| Crystal | Space group | System | Functional | Remark | Result | experimental value |
|---|---|---|---|---|---|---|
| RbKZnTe | F-43m, cubic | on the lattice of RbKHgTe | MGGAC | - | mh* (harmonic average over directions) 0.545 m_0 | - |
| FePt3Pd12 | P4/mmm, tetragonal | at 5 GPa | PBEsol | - | net magnetization 0.34 μB per atom | - |
| silicon(IV) oxide (SiO2) | I41/amd, tetragonal | - | r2SCAN+D3(BJ) | doubtful: it includes the strain energy of another functional's geometry | formation energy -2.78 eV atom⁻¹ | SiO2 (alpha quartz, P3121): formation enthalpy = -910.94 kJ/mol |
| CdSnSi2O7 | C2, monoclinic | - | QSGW | - | theoretical smallest valence-to-conduction band gap at the same k-point 6.840 eV; median energy of optical excitations 15.18 eV | - |